Computed values

compound  symmetry  method  remark  result
LaScO3 (lanthanum scandium oxide)  P3m1, No. 156  SevenNet-0 (machine-learned potential)  -  formation energy -3.4 eV per atom
C22H12N2O2S  P-1, No. 2  rVV10  doubtful  electron effective mass 5.32 electron masses
CdZn5Se2Te4  P3m1  PET-MAD-S 1.6 (machine-learned potential)  -  formation energy -0.6 eV per atom
TaMn4Mo5  P4/mmm, No. 123  DFT (PBEsol)  -  lowest optical phonon at the zone centre (negative if imaginary) 50.62 cm⁻¹